{"formula": "ZrNi2Ge2", "sg": "No. 139", "case": "silicon at the germanium position, 1/10 substitution", "xc": "r2SCAN+rVV10+SOC", "electronic density of states near the Fermi level (within about 0.4 eV) [states/eV per atom]": 0.621}
{"formula": "Al2Ga2BAs5", "sg": "No. 8", "case": "neutral aluminum vacancy (site 1 of 2), 30 atoms/cell", "xc": "DFT (LDA)", "theoretical largest eigenvalue gap in the neighborhood of the Fermi level [eV]": 0.520, "theoretical gap between the highest occupied and lowest unoccupied levels [eV]": 0.000}
{"formula": "Sn3Se2S4", "sg": "No. 2", "xc": "r2SCAN+D3(BJ)", "mean atomic volume [Å3/atom]": 24}
{"formula": "AgBa3Sb2O9", "sg": "No. 164", "case": "neutral hydrogen interstitial, 45 atoms/cell", "xc": "DFT (PBEsol)", "remark": "doubtful: a missing or small moment may come from starting with too little spin, or none", "electronic density of states near the Fermi level (within about 0.4 eV) [states/eV per atom]": 0.191}